* V_O near the a-Al2O3/1L-MoS2 interface, 3.8 Å into the amorphous Al2O3 from interface 2, at a site bonded to 3 Al: HSE06+D3(BJ) (remark: one site in one model; this method missed its lab check) isotropic Al-27 hyperfine coupling of the atom with the most spin (charge state +1) 842.9 MHz